Within PBE, Ir3La2Si (space group R-3m) is found to have a density of 12.91 g/cc, a decomposition energy (negative if stable) of 78 meV/atom, a cohesive energy Ec of 6.64 eV per atom and an electronic density of states at the Fermi level N(EF) of 0.59 per eV per atom.
AlNi3RbO8 (space group Cm) was studied in r2SCAN+rVV10, where its density equals 5.35 g/cc, its decomposition energy (negative if stable) equals 27 meV/atom and its cohesive energy Ec equals 4.80 eV per atom.
Lu2Cs3Br9 (space group P-3m1) was studied in PBE, where its density equals 4.46 g/cc and its cohesive energy Ec equals 3.50 eV per atom.
Within r2SCAN, Rb2AgRhCl6 (space group Fm-3m) is found to have a density of 3.89 g/cc, a decomposition energy (negative if stable) of -19 meV/atom and a cohesive energy Ec of 3.18 eV per atom.